According to DFT (r2SCAN), HfTiP [P-62m] (+0.5% uniaxial strain along [11-20]) has an a of 6.773 angstrom, a c lattice constant of 3.613 angstrom, a density of 8.904 g/cm³, an average nearest-neighbor distance of 2.585 angstrom, a shortest Hf–neighbor distance in the first coordination shell of 2.731 angstrom and a d_max from Hf to its first coordination shell of 3.028 angstrom.